First-principles data

Calculations on the (010) surface of VSe5 in P-1 with r2SCAN+rVV10 yield a specific surface energy of 0.16 J/m².

Calculations on the (010) Cs3P2 surface in C2/c with r2SCAN+rVV10 yield a specific surface energy of 0.31 J/m².